Simulation summary

When a carbon atom occupying a nitrogen lattice site (C_N) in sinoite (disilicon dinitride oxide) (q = +1) is calculated with r2SCAN (remark: such values missed their lab check; the frozen core may make Si's shifts 10 to 20% too large), the initial-state Si 2p core-level binding-energy shift relative to the perfect crystal, averaged over 3 atoms 1.8 Å from the defect center is 0.55 eV, the initial-state Si 2p core-level binding-energy shift relative to the perfect crystal (single atom 3.2 Å from the defect center, lower value of the 2 inequivalent sites at that distance) is 0.63 eV, the initial-state chemical shift of the silicon 2p binding energy, referenced to the perfect lattice, for the atom with the higher value of 2 distinct kinds lying 3.2 Å from the centre of the defect is 0.71 eV and the initial-state Si 2p core-level binding energy shift relative to the pristine crystal for an atom 3.5 Å from the defect center is 0.70 eV.
We ran ωB97M-V//ωB97X-D3(BJ) on gaseous Ir(acac)(CO)2 (name: (acetylacetonato)dicarbonyliridium) and found that its energy change of the cation on relaxation from the neutral geometry is -0.25 eV and its change in anion energy upon geometry optimization from the neutral structure is -0.21 eV.
When N on O's site next to interstitial Zn in wurtzite ZnO in P63mc (charge +1, atom: N with 5 Zn at 1.94 to 2.03 Å, part of the defect) is calculated with r2SCAN, the ground-state q_Bader(N) is -1.50 e.
We ran HSE06 ΔSCF on r²SCAN+rVV10 geometries on an F atom (bonded to Si of the surface) of reacted NF3 (split into N (on Si) and 3 × F (on Si)) on OH- and H-passivated Si(100)-2×1 (one of each per dimer, OH lining one side of the row and H the other) (adsorbate coverage of 0.85 per nm²) (remark: not checked against measurements; other products may be lower) and found that its EB(F 1s) − EB(F 1s, F bonded to N in NF3 gas) is -5.14 eV.
We ran r²SCAN with HSE06 band edges on a boron atom occupying an oxygen lattice site (B_O) in hexagonal lanthanum(III) oxide in P-3m1 (at the 1a Wyckoff position with 6 La + 6 O neighbours, average distance 2.94 Å) (remark: r2SCAN misplaces the host's 4f levels; the host's gap may be too narrow) and found that its (-/2-) level relative to the valence band maximum is 4.18 eV, its (-/2-) level's depth below the conduction band minimum is 1.10 eV, its (2-/3-) level relative to the valence band maximum is 4.72 eV and its (2-/3-) level's depth below the conduction band minimum is 0.56 eV.
When a freestanding HfO2 membrane with (001) faces and 6 cation layers, derived from the tetragonal P42/nmc polymorph (pristine surface, indexed using lattice parameters 3.6, 3.6 and 5.2 Å) is calculated with r²SCAN+rVV10 (remark: not checked against measurements), the mean bond distance from surface O to its 2 nearest-neighbor cations is 2.01 Å, the average net atomic charge (Bader) of surface oxygen with 2 cation neighbors is -1.26 e, the mean bond distance from surface O to its 3 nearest-neighbor cations is 2.12 Å and the average net atomic charge (Bader) of surface oxygen with 3 cation neighbors is -1.32 e.
We ran RPBE on antimony cluster (n = 6) on a bare TiN(111) substrate with an titanium-terminated surface (most favorable adsorption geometry found, cluster unreacted with the surface) (remark: the same calculation in r2SCAN+rVV10 missed its lab check; a larger cell may hold a lower, longer shape; the program warned about an electronic state; the slab's magnetism may be an artefact) and found that its per-atom dissociation energy of the supported cluster into isolated adatoms is -0.08 eV and its binding energy of one atom to the rest of the adsorbed cluster, relative to an isolated adatom (positive if bound) is -0.18 eV.
We ran TASK on r²SCAN geometries on Ge-doped GaAs (F-43m, 6.25% of As sites substituted, 1.4×10²¹ cm⁻³) (neutral dopants in a periodic supercell, undoped r2SCAN lattice parameters, without SOC) (remark: the same calculation in HSE06 missed its lab check) and found that its theoretical carrier-induced bandgap shift at matched hole density (undoped host, uniform neutralising background) is 0.013 eV, its upward shift of the absorption onset energy (pristine host, same hole density, uniform neutralising background) is 0.648 eV, its optical effective mass of the undoped host with the same number of holes in a jellium background is 0.429 m₀ and its unscreened plasma energy of the undoped host at the same hole concentration with a jellium background is 2.10 eV.